compound  case  theory  remark  log10 of the W(110)/SiO2 uptake rate ratio at 150 °C  log10 of the W(110)/SiO2 uptake rate ratio at 250 °C  log10 of the W(110)/SiO2 uptake rate ratio at 350 °C
clean W(110) surface versus an a-SiO2 surface with 4.1 OH groups per nm²  initial uptake of (diisopropylamino)silane with no inhibitor, precursor at 10 Pa  transition-state theory on r²SCAN+rVV10 (no better than guessing on published processes)  this method missed its lab check on sticking probabilities; first steps on ideal surfaces, not a film's selectivity; one patch of a glass that a learned potential made; the reference surface relaxed to a lower form; the slab has a lower form; this approach missed its lab check on selectivity; uptake on W(110) may be too high  0.0  0.4  1.2